First-principles data

When I hopping between interstitial positions in RhSi [Pnma] (at the energy minimum I displaces one Si atom and sits on its lattice site) is calculated with PBEsol on rescaled r2SCAN geometries (remark: not checked against measurements; the lowest interstitial has a host atom off its site, which may take a high barrier to reach; the small cell strains the interstitial, raising its energy; the small cell strains the saddle, raising its energy; a lower path may have been missed), the migration barrier for diffusion along [010] (without zero-point energy) is 2.65 eV and the migration barrier for diffusion along [010] (with zero-point energy from r2SCAN) is 2.64 eV.